According to DFT-HSE06, platinum in an interstitial position in ZnInGaO<sub>4</sub> in R3m, rhombohedral (remark: this charge state isn't settled) has a nearest-neighbor Pt-O distance (charge state +4) of 2.00 Å and a nearest-neighbor Pt-O distance (charge state +2) of 2.00 Å.

According to DFT-r2SCAN, platinum incorporated on the silicon sublattice in low quartz (SiO<sub>2</sub>) has a nearest-neighbor Pt-O distance (charge state +2) of 1.82 Å, an off-center displacement of Pt (charge state +2) of 0.18 Å, a nearest-neighbor Pt-O distance (charge state 0) of 1.93 Å, an off-center displacement of Pt (charge state 0) of 0.06 Å, a nearest-neighbor Pt-O distance (charge state -1) of 1.95 Å and an off-center displacement of Pt (charge state -1) of 0.11 Å.

At the DD-RSH-CAM level, platinum incorporated on the zinc sublattice in ZnO shows a nearest-neighbor Pt-O distance (charge state +3) of 1.87 Å, an off-center displacement of Pt (charge state +3) of 0.32 Å, a nearest-neighbor Pt-O distance (charge state +2) of 1.98 Å, an off-center displacement of Pt (charge state +2) of 0.28 Å, a nearest-neighbor Pt-O distance (charge state +1) of 2.02 Å and an off-center displacement of Pt (charge state +1) of 0.42 Å.

According to DFT-r2SCAN, platinum in an interstitial position in alpha-Al<sub>2</sub>O<sub>3</sub> (remark: this charge state isn't settled) has a nearest-neighbor Pt-O distance (charge state +4) of 1.98 Å, a nearest-neighbor Pt-O distance (charge state +3) of 2.00 Å, a nearest-neighbor Pt-O distance (charge state +2) of 2.13 Å, a nearest-neighbor Pt-O distance (charge state +1) of 2.03 Å, a nearest-neighbor Pt-O distance (charge state 0) of 1.96 Å and a nearest-neighbor Pt-Al distance (charge state -2) of 2.23 Å.

At the DD-RSH-CAM level, platinum incorporated on the zirconium sublattice in polar orthorhombic ZrO<sub>2</sub> shows a nearest-neighbor Pt-O distance (charge state +2) of 1.92 Å, an off-center displacement of Pt (charge state +2) of 0.41 Å, a nearest-neighbor Pt-O distance (charge state +1) of 1.96 Å, an off-center displacement of Pt (charge state +1) of 0.39 Å, a nearest-neighbor Pt-O distance (charge state 0) of 1.98 Å and an off-center displacement of Pt (charge state 0) of 0.35 Å.

At the DD-RSH-CAM level, platinum incorporated on the gallium sublattice in β-Ga<sub>2</sub>O<sub>3</sub> (on the 4i site with 6 O neighbours at a mean 2.00 Å) shows a nearest-neighbor Pt-O distance (charge state +3) of 1.93 Å, an off-center displacement of Pt (charge state +3) of 0.09 Å, a nearest-neighbor Pt-O distance (charge state +2) of 1.94 Å, an off-center displacement of Pt (charge state +2) of 0.08 Å, a nearest-neighbor Pt-O distance (charge state +1) of 1.98 Å and an off-center displacement of Pt (charge state +1) of 0.08 Å.

At the DD-RSH-CAM level, interstitial Pt in anatase TiO2 in I41/amd (remark: this charge state isn't settled) shows a nearest-neighbor Pt-O distance (charge state +5) of 1.88 Å, a nearest-neighbor Pt-O distance (charge state +4) of 1.95 Å and a nearest-neighbor Pt-O distance (charge state +2) of 2.00 Å.

At the DFT-HSE06 level, platinum incorporated on the tantalum sublattice in B-Ta<sub>2</sub>O<sub>5</sub> shows a nearest-neighbor Pt-O distance (charge state -1) of 1.94 Å, an off-center displacement of Pt (charge state -1) of 0.18 Å, a nearest-neighbor Pt-O distance (charge state -2) of 1.96 Å, an off-center displacement of Pt (charge state -2) of 0.17 Å, a nearest-neighbor Pt-O distance (charge state -3) of 1.97 Å and an off-center displacement of Pt (charge state -3) of 0.26 Å.